According to LC-ωPBE-D3(BJ)/SMD//B3LYP-D4, HOCl + SiH₂(GeH₃)₂ → HCl + SiH₂(GeH₃)(OGeH₃) (in water) (1 molar in pure water, molecules treated as undissociated, explicit solvent omitted) (remark: checked against only a few measurements) has a G(products) − G(reactants) at 25 °C of -331.0 kJ mol⁻¹. According to r2SCAN + SOC, orthorhombic RuSb (Pnma) (remark: not checked against measurements) has an electron-phonon coupling parameter of 0.687, a λtr (∥ a) of 0.877, an electron–phonon transport coupling parameter λtr for current along b of 0.658, a transport EPC constant λtr (c axis) of 0.862 and a logarithmically averaged phonon energy ħω_log of 11.3 meV. According to ωB97X-D3(BJ), gaseous GaCl3(NH3)⁺ (doublet, cation of: amminetrichlorogallium) has a zero-point energy correction of 1.183 eV, a lowest harmonic wavenumber ν̃_min of 61 cm^-1 and a highest harmonic frequency of 3548 cm^-1. At the B2GP-PLYP-D3(BJ)//ωB97X-D3(BJ) level, the gas-phase dissociative electron attachment e⁻ + SnCl(OMe) → Sn(OMe)⁻ + Cl (remark: not checked against measurements) shows a reaction threshold energy from thermochemistry at 0 K of 3.29 eV. According to harmonic transition-state theory on RPBE//rev-vdW-DF2, the reaction Al(EtCp)Cl* → AlCl* + (EtCp)* on Al/Ir-terminated IrAl(110) has a log10(kf/s⁻¹) at 200 °C of 10.8, a log10(kf/s⁻¹) at 300 °C of 11.2, a log10(kf/s⁻¹) at 400 °C of 11.5 and a log10 of the site-normalized backward rate constant in s⁻¹ at unit coverages, 300 °C of 9.6. At the DFT-r2SCAN level, the asymmetric 77° grain boundary (3 -1 0)/(1 1 0) in δ-Ni2Si (remark: may depend on the cell's size) shows a V_exc per unit area of 0.22 Å, a minimum Si-Si distance of 2.47 Å, a d_min(Si-Ni) of 2.21 Å and a minimum Ni-Ni distance of 2.34 Å. According to DFT (LDA), Zn/Nb co-substituted wurtzite GaN with cation-site fractions of 8.33% Zn and 4.17% Nb (relaxed lattice parameters and positions (zero stress), one Ga₄₂Zn₄Nb₂N₄₈ SQS, no configurational averaging) (remark: the same calculation in r2SCAN+rVV10 missed its lab check) has a high-frequency relative permittivity ε∞ perpendicular to c of 6.01 and an ε∞ parallel to c of 6.21. According to HSE06 ΔSCF on r2SCAN geometries, germanium incorporated on the silicon sublattice complexed with phosphorus incorporated on the silicon sublattice in beta-trisilicon tetranitride (charge +1, atom: P with 4 N at 1.64 to 1.66 Å, part of the defect) (remark: such values missed their lab check, which had only other elements) has a P 2p BE shift referenced to the phosphorus-on-silicon defect with charge +1 of -0.05 eV. According to scalar-relativistic r2SCAN, a pair of neutral B and Pt atoms in vacuum (lowest-energy state found, classical scattering from the repulsive branch, Pt incident on B at rest, as a function of laboratory energy) (remark: not checked against measurements) has a nuclear stopping cross-section Sn(E) at E = 1905 eV of 476 eV Å², a nuclear stopping cross-section Sn(E) at E = 5714 eV of 868 eV Å², a nuclear stopping cross-section Sn(E) at E = 19047 eV of 1410 eV Å² and a nuclear stopping cross-section Sn(E) at E = 57140 eV of 1930 eV Å². According to ωB97X-D3(BJ), gaseous SMe⁻ (singlet, anion of: methanethiyl radical) has a zero-point energy correction of 0.990 eV, a lowest harmonic wavenumber ν̃_min of 738 cm^-1 and a highest harmonic frequency of 3031 cm^-1. According to RPBE on rescaled rev-vdW-DF2 geometries, Al/Ni-terminated NiAl(110) with O in a subsurface interstitial position (weakest-bound O at 10.0 atoms/nm² (7/cell), most stable subsurface site at depth ≤ 2.15 Å, others still adsorbed) (remark: the same calculation in rev-vdW-DF2 missed its lab check on pure metals) has a ΔE vs. O(ads) of 1.08 eV. At the DFT-r2SCAN level, F interstitial in an amorphous Ga-Zn mixed oxide (Ga:Zn = 1:5 by moles of metal) (site occupied as fluoride at defect charge -1, Zn cations 1.98, 2.14 and 2.49 Å from F, electron chemical potential at the CBM, ½F₂ reference state) (remark: a learned potential made the glass; not checked against measurements; one site in one model) shows a formation energy in charge state -1 of -3.55 eV. According to harmonic transition-state theory on optB88-vdW//rev-vdW-DF2, *CH₃C → *CH₂C + *H over Ru(101̄1) (remark: the same calculation in rev-vdW-DF2 missed its lab check on barriers) has a log10(kf/s⁻¹) at 200 °C of 6.4, a log10(kf/s⁻¹) at 300 °C of 7.5, a log10(kf/s⁻¹) at 400 °C of 8.2 and a log10 of the site-normalized backward rate constant in s⁻¹ at unit coverages, 300 °C of 8.1. At the LC-ωPBE-D3(BJ)/SMD//B3LYP-D4 with no outer waters level, the aqueous conversion of [Cu(NO3)(H2O)5]⁺ (octahedral, doublet, ligand bound by 1 O) to [Cu(NO3)(H2O)3]⁺ (square pyramidal, doublet, ligand bound by 2 O) (balanced by liquid water; ligand, in any protonation state: nitrate) (remark: not checked against measurements) shows a standard-state Gibbs free energy change (25 °C) of 1.8 kJ mol⁻¹. At the DFT-HSE06 level, an aluminum–oxygen divacancy in alpha-aluminium oxide (charge-state-specific ground-state geometry) (remark: the supercell may bias an open shell's anisotropy; not checked against measurements) shows a slope of the defect formation energy versus biaxial strain in the (001) plane (tensile positive) for charge state 0 of -78 meV/%, a strain sensitivity of the defect formation energy under [100] uniaxial tensile stress, signed minimum over orientations (q = 0) of -76 meV/% and a highest slope of formation energy vs. tensile strain among defect orientations, uniaxial stress along [100], charge 0 of 17 meV/%. At the harmonic transition-state theory on optB88-vdW//rev-vdW-DF2 level, TiHI₃* + H* → TiI₃* + H₂* on Al-terminated Al₃Ti(110) (remark: the same calculation in rev-vdW-DF2 missed its lab check on barriers; the saddle is only one stage's, and another may be higher; DFT didn't follow the whole path) shows a log₁₀(k1/s⁻¹), forward step, per site with θ = 1 for each adsorbed reactant, T = 200 °C of 4.8, a log₁₀(k1/s⁻¹), forward step, per site with θ = 1 for each adsorbed reactant, T = 300 °C of 6.6, a log₁₀(k1/s⁻¹), forward step, per site with θ = 1 for each adsorbed reactant, T = 400 °C of 7.8 and a log10 of the site-normalized backward rate constant in s⁻¹ at unit coverages, 300 °C of 6.8.